Computed values

crystal & space group & case & functional & lowest ω_opt(Γ) (< 0 if imaginary) [cm^-1] \\
\hline
CoNi3 & I4/mmm & - & DFT-LDA & 224.8 \\
orthorhombic Mg2ZnAl & Amm2 & - & GGA-PBEsol & 101.1 \\
tetragonal Cu3NbO4 & I-42m & - & GGA-PBEsol & -83.83 \\
hexagonal AlP & P63/mmc & - & SG4 & -228.7 \\
rhombohedral COS & R3m & pressure: 1 GPa & DFT-LDA & 135.9 \\
trigonal Mg2CdZnO4 & P3m1 & +2.4% biaxial (0001) strain at constant perpendicular cell length & GGA-PBEsol & 56.57 \\
hexagonal Sc2Co3Al & P63/mmc & - & HSE06 hybrid DFT & 109.7 \\
tetragonal HfAuGeSi & P4/nmm & - & MACE-MPA-0 (machine-learned potential) & -43.88 \\